According to r2SCAN+rVV10, tetragonal Cl10K4OOs2 (I4/mmm) has a Bader partial charge averaged over K sites of 0.87 e, a Bader partial charge averaged over Os sites of 1.60 e, a Bader partial charge averaged over O sites of -0.84 e and a Bader partial charge averaged over Cl sites of -0.58 e.